HgI2Cl in P1, Se substituting for I (site 3 of 4), 1 in 16 by r²SCAN+D3(BJ) -> unit cell dimension a 6.734 angstrom, lattice constant b 7.101 angstrom, lattice constant c 7.516 angstrom, ⟨dNN⟩ at the dopant site 2.450 angstrom, relative variation of the volume per atom -2.086 %
Ni5Ga2Sb in I4/mmm by rev-vdW-DF2 (remark: doubtful: it includes the strain energy of another functional's geometry) -> ΔEf -0.25 eV atom⁻¹